First-principles data

compound; system; functional; remark; result
amorphous InGaZnO₄ with a low mass density of 4.75 g cm⁻³; "Ga atom (bonded to 4 O; 3.87 Å from the defect) at an O vacancy (charge 0; the missing O was bonded to 1 Ga and 2 Zn; nearest metals Ga at 1.5 Å, Zn at 1.7 Å, Zn at 2.8 Å, In at 3.1 Å and Ga at 3.6 Å)"; r²SCAN; "not checked against measurements; a learned potential made the glass; with the core hole its sign may differ"; "initial-state Ga 1s core-level binding energy shift relative to the Ga average in the defect-free film -0.54 eV; defect-induced initial-state shift in the Ga 1s binding energy of the same atom 0.00 eV"
low-cristobalite SiO₂ (101) facet terminated by single silanols at 4.9/nm²; "Hf atom (in C7H10HfN; bonded to N and 6 C, and to 2 O of the surface) of the adsorbed product of the step O-Hf(C5H5)(NMe2)2* → O-Hf(C5H5)(NMeCH2)* + HNMe2 (earlier: HfCp(NMe2)3 binds at O-H and loses NMe2 as HNMe2), adsorbed at an areal density of 0.61/nm²"; r2SCAN ΔSCF on r2SCAN+rVV10 geometries; "not checked against measurements; the product may have lower forms; less sure for a transition metal in a compound"; "ΔBE(Hf 4f7/2) relative to Hf bonded to 3 N and 5 C in HfCp(NMe2)3(g) 0.61 eV; initial-state part of the Hf 4f7/2 shift (relative to Hf bonded to 3 N and 5 C in gaseous HfCp(NMe2)3) 0.96 eV; final-state (screening) part of the Hf 4f7/2 shift (relative to Hf bonded to 3 N and 5 C in gaseous HfCp(NMe2)3) -0.35 eV"
slab model of the orthorhombic Pca21 HfO₂ (011) surface (free-standing, 8 cation layers); [001] polar axis, added O coverage of 1 per 37 Å² on each face, bound as peroxide; r2SCAN on r2SCAN+rVV10 geometries; "not checked against measurements; includes the effect of the field from its faces' net charge; it may have no barrier to the lower form; only metastable"; "surface excess energy per unit area relative to the parent crystal and gaseous O₂ at 0 K, averaged over both sides 1.934 J/m2; energy measured from the monoclinic (P21/c) bulk and a reservoir of free O₂ at 0 K 622.2 meV per cation"
clean ruthenium (0001) surface; "reaction Hf(NEtMe)4 → C12H31HfN4* + H* (by C-H scission; Hf(NEtMe)4 = tetrakis(ethylmethylamido)hafnium) at a full inhibitor layer of (dimethylamino)trimethylsilane (bound by SiMe3(NMe2) → SiC5H14N* + ½ H2; 1.9 per nm²), less one molecule per cell,, 1.57 nm² supercell, gas pressure 10 Pa"; transition-state theory on rev-vdW-DF2//r2SCAN+rVV10; "not checked against measurements; an unconfirmed saddle; the inhibitors move aside, over an unknown barrier; with estimated vibrations"; "Arrhenius Ea of the reaction from the adsorbed state at 250 °C 0.42 eV; log10 of the forward rate constant from the adsorbed state (s⁻¹) at 250 °C 9.1; log10 of the back-reaction rate constant in s⁻¹ at 250 °C 5.2; log10 of the reaction probability per impingement at T = 250 °C 0.0"
adsorbate-free Mo(110); "C atom (in C8H13Pt; bonded to 3 C, and to Mo of the surface) of the adsorbed product of the step Pt(MeCp)Me3 → Pt(MeCp)Me2* + Me*, adsorbed at an areal density of 0.89/nm²"; PBEsol ΔSCF on r2SCAN+rVV10 geometries; "not checked against measurements; the product may have lower forms"; core-level C 1s binding-energy shift (relative to C bonded to 3 C and Pt in gaseous Pt(MeCp)Me3, after adding the adsorbate-free surface's work function) -1.74 eV
a free-standing (100) film of 8 cation layers cut from anatase (I41/amd) TiO2; 2×1 cell, with 7 HF taken up on each face per 72 Å² cell; r2SCAN+rVV10; not checked against measurements; "distance between cation planes 1 and 2, counting inward from the surface (average of top and bottom faces) 1.919 Å; distance between cation planes 2 and 3, counting inward from the surface (average of top and bottom faces) 1.862 Å; distance between cation planes 3 and 4, counting inward from the surface (average of top and bottom faces) 1.915 Å; distance between cation planes 4 and 5, counting inward from the surface (average of top and bottom faces) 1.863 Å"
midway position of the rigid shift by 1/6[11-2] across (111) in a random face-centred cubic Au₀.₅Pd₀.₅ alloy; in the absence of segregation; PBEsol on r2SCAN geometries; not checked against measurements; generalised stacking-fault energy (GSFE) 187 mJ/m²
HfO₂:Al,Ta (6.25 and 6.25 cat%, respectively) in the monoclinic P21/c phase; relaxed lattice parameters and positions (zero stress), one Hf₂₈Al₂Ta₂O₆₄ SQS, no configurational averaging; HSE06 on r2SCAN+rVV10 geometries; not checked against measurements; calculated band gap Eg (counting any defect levels) 5.22 eV